{"compound": "Ti-Co-Ni-Pt compound Ti3Co6Ni2Pt", "space_group": "C2/m", "method": "DFT (PBEsol)", "formation energy [eV/atom]": -0.41}
{"compound": "Pt3S2O2Te2", "space_group": "Cm", "method": "HSE06 hybrid DFT", "remark": "doubtful: it relaxed to a cell whose proportions differ from the given one's by over 8%", "formation energy [eV/atom]": -0.26}